According to PBE, orthorhombic Hf₂NbTa₂C₅ (space group Imm2) (+0.75% [100]/[001] shear strain) has an energy relative to the unstrained structure of 0.541 meV per atom and a shear stress component of 1.958 GPa.
According to rigid-ion Morse (force field), trigonal MgZn₄O₅ (space group P3m1) (+2% [11̄00] uniaxial strain) has an energy relative to the unstrained structure of 1.449 meV per atom and a uniaxial normal stress (compression negative) of 2.014 GPa.
At the SevenNet-l3i5 (machine-learned potential) level, tetragonal In₂Ga₂Al₃P₇ (space group I4̄m2) (-3% [001] uniaxial strain) shows an energy relative to the unstrained structure of 4.400 meV per atom and a uniaxial normal stress (compression negative) of -2.026 GPa.
According to r²SCAN, zinc-blende AlSb ((001) in-plane biaxial strain of -3.6%, no out-of-plane cell relaxation) has an energy relative to the unstrained structure of 32.84 meV per atom and an average in-plane normal stress (+ tensile, − compressive) of -5.349 GPa.
At the MACE-MPA-0 (machine-learned potential) level, Sn3Ge6Si (space group R3m) (-1% biaxial strain in the (0001) plane) shows an energy relative to the unstrained structure of 1.863 meV per atom and an average in-plane normal stress (+ tensile, − compressive) of -1.153 GPa.
According to PBE, 8H-SiC ((0001) in-plane biaxial strain of +1.6%, no out-of-plane cell relaxation) (remark: doubtful) has an energy relative to the unstrained structure of 8.669 meV per atom.
According to MACE-MPA-0 (machine-learned potential), Mn2ZnS3 (space group Immm) (+3% uniaxial strain along [001]) (remark: not the ground state) has an energy relative to the unstrained structure of 3.795 meV per atom and a uniaxial normal stress (compression negative) of 2.274 GPa.
At the PET-OMat-S (machine-learned potential) level, rhombohedral CdNiO₂ (space group R3̄m) ((0001) plane strained biaxially by +1.2%) shows an energy relative to the unstrained structure of 2.796 meV per atom and an average in-plane normal stress (+ tensile, − compressive) of 3.230 GPa.
At the PBEsol level, Sc2AlN3 (space group P-3m1) (+0.8% uniaxial strain along [0001]) shows an energy relative to the unstrained structure of 0.863 meV per atom and a uniaxial normal stress (compression negative) of 3.598 GPa.
According to PBE, rhombohedral Y₂O₃ (space group R3̄c) ((0001) in-plane biaxial strain of +1.5%, no out-of-plane cell relaxation) has an energy relative to the unstrained structure of 7.135 meV per atom and an average in-plane normal stress (+ tensile, − compressive) of 5.279 GPa.
At the r²SCAN level, trigonal SnSi₂CGe₂ (space group P3m1) ((0001) plane strained biaxially by +2%) shows an energy relative to the unstrained structure of 10.57 meV per atom and an average in-plane normal stress (+ tensile, − compressive) of 4.186 GPa.
According to PBE, trigonal LaYS₃ (space group P3m1) (uniaxial [0001] strain of +3.6%, laterally clamped) has an energy relative to the unstrained structure of 6.158 meV per atom and a uniaxial normal stress (compression negative) of 2.189 GPa.
According to MACE-MPA-0 (machine-learned potential), NaLiC2 (space group C2/c) (+1.5% biaxial strain in the (001) plane) has an energy relative to the unstrained structure of 1.825 meV per atom and an average in-plane normal stress (+ tensile, − compressive) of 1.321 GPa.
At the PBE level, Si4Ge3C (space group P-43m) (-1.5% biaxial strain in the (001) plane) (remark: doubtful: it includes the strain energy of another functional's geometry) shows an energy relative to the unstrained structure of 14.33 meV per atom.
At the LDA level, CsGaS2-mC16 (space group C2/c) (+2.4% biaxial strain in the (001) plane) (remark: doubtful: it includes the strain energy of another functional's geometry) shows an energy relative to the unstrained structure of 14.66 meV per atom.
According to PBE, monoclinic MgCdW₂O₈ (space group P2) (+2.4% [001] uniaxial strain) has an energy relative to the unstrained structure of 3.643 meV per atom and a uniaxial normal stress (compression negative) of 4.118 GPa.
At the PBEsol level, rhombohedral Ba₂LaTaO₆ (space group R3̄) ((0001) in-plane biaxial strain of +2%, no out-of-plane cell relaxation) shows an energy relative to the unstrained structure of 11.63 meV per atom and an average in-plane normal stress (+ tensile, − compressive) of 5.741 GPa.
At the MACE-MPA-0 (machine-learned potential) level, orthorhombic Sr₂OI₂ (space group Ibam) ((100) plane strained biaxially by +0.5%) shows an energy relative to the unstrained structure of 0.187 meV per atom and an average in-plane normal stress (+ tensile, − compressive) of 0.182 GPa.
According to PBEsol, AlTaO4 (space group Pbcn) (+2% uniaxial strain along [010], other dimensions held) has an energy relative to the unstrained structure of 4.717 meV per atom and a uniaxial normal stress (compression negative) of 7.917 GPa.
According to PBE, KIr4O8 (space group I4/m) (+1% uniaxial strain along [001]) has an energy relative to the unstrained structure of 1.282 meV per atom and a uniaxial normal stress (compression negative) of 3.435 GPa.
According to SevenNet-0 (machine-learned potential), orthorhombic HfNbTi₂O₈ (space group Cmm2) (+4.5% [100]/[001] shear strain) has an energy relative to the unstrained structure of 6.373 meV per atom and a shear stress component of 3.914 GPa.
According to PBEsol, orthorhombic TiTaW₂Co₁₂ (space group Amm2) ((001) in-plane biaxial strain of +1.5%, no out-of-plane cell relaxation) (remark: doubtful) has an energy relative to the unstrained structure of 10.05 meV per atom.
According to PET-OMat-S (machine-learned potential), SnSiO4 (space group Cmmm) (-3% biaxial strain in the (001) plane, other dimensions held) has an energy relative to the unstrained structure of 30.29 meV per atom and an average in-plane normal stress (+ tensile, − compressive) of -17.25 GPa.
At the PW91 level, trigonal B₂AsSb (space group P3m1) ((0001) plane strained biaxially by -0.8%) shows an energy relative to the unstrained structure of 1.925 meV per atom and an average in-plane normal stress (+ tensile, − compressive) of -2.410 GPa.
At the PBE level, trigonal BeZnO₂ (space group P3m1) ((0001) in-plane biaxial strain of +1.5%, no out-of-plane cell relaxation) shows an energy relative to the unstrained structure of 3.704 meV per atom and an average in-plane normal stress (+ tensile, − compressive) of 4.355 GPa.
According to r²SCAN, hexagonal NaScF₄ (space group P6̄) ((112̄0) plane strained biaxially by +2%) has an energy relative to the unstrained structure of 3.844 meV per atom and an average in-plane normal stress (+ tensile, − compressive) of 3.209 GPa.
At the PBEsol level, orthorhombic Se (space group Pmma) ((010) plane strained biaxially by +0.75%) (remark: doubtful) shows an energy relative to the unstrained structure of 0.907 meV per atom.
At the SevenNet-l3i5 (machine-learned potential) level, monoclinic TiNb₂TaO₈ (space group Pm) ((010) plane strained biaxially by -1.6%) shows an energy relative to the unstrained structure of 5.514 meV per atom and an average in-plane normal stress (+ tensile, − compressive) of -4.575 GPa.
At the PET-OMat-S (machine-learned potential) level, rhombohedral Cd₆HgTe₇ (space group R3m) (uniaxial [0001] strain of +3%, laterally clamped) shows an energy relative to the unstrained structure of 5.964 meV per atom and a uniaxial normal stress (compression negative) of 1.720 GPa.
According to PET-OMat-S+D3(BJ) (machine-learned potential), hexagonal CsMgCl3 (space group P63/mmc) (+1% biaxial strain in the (0001) plane, other dimensions held) has an energy relative to the unstrained structure of 0.687 meV per atom and an average in-plane normal stress (+ tensile, − compressive) of 0.382 GPa.
According to PBE+D3(BJ), trigonal HfTi₄Se₁₀ (space group P3̄m1) ((0001) in-plane biaxial strain of +1.6%, no out-of-plane cell relaxation) has an energy relative to the unstrained structure of 3.952 meV per atom and an average in-plane normal stress (+ tensile, − compressive) of 2.163 GPa.
According to PBE, scheelite LaNbO₄ (+1.5% [110]/[001] shear strain) has an energy relative to the unstrained structure of 0.344 meV per atom and a shear stress component of 0.507 GPa.